DFT results

Calculations on P substituting for Se (site 2 of 3) in Ta2PdSe6 (space group C2/m) (1 in 18) with rev-vdW-DF2 yield an average DOS within approximately ±0.4 eV of the Fermi level of 0.262 states/eV per atom. Calculations on the (001) face of cubic ReTe2 (space group Pa-3) (thickness t = 13.1 Å) with DFT (PBEsol) yield a work function φ of 4.6 eV. With DFT (r2SCAN), we obtain for the (100) surface of SrInN (space group P4/nmm) (5.8 Å film) an electron affinity χ of 3.4 eV. Calculations on the (100) face of tetragonal LaPd4Sn2 (space group P4_2/mnm) (thickness t = 12.0 Å) with WC yield a calculated band-gap energy of 0.0 eV. With TASK, we obtain for a (001) thin film of NaP (≈10 Å thick, Na → Cs substitution at the outermost Na sites) an ionisation energy of 0.6 eV. With HSE06+D3(BJ), we obtain for a sheet of ZrSnTe4 (space group Cmc21) (1 layer) an ionisation energy of 5.0 eV. Calculations on a neutral Ni vacancy (site 3 of 3) in hexagonal CoNi7 (space group P-6m2) (24-atom host supercell) with DFT (PBEsol) yield an average DOS within approximately ±0.4 eV of the Fermi level of 1.491 states/eV per atom, a spin polarization near the Fermi level of -70.32 %, a cell spin magnetic moment of 18.33 μ_B and a largest local magnetic moment (spin contribution) of 1.818 μ_B. With DFT (r2SCAN), we obtain for a neutral Hf antisite on the Sc site in tetragonal Sc2HfPt9 (space group P4/mmm) (24-atom simulation cell, with respect to the elemental phases) a ΔE_f of -0.3 eV.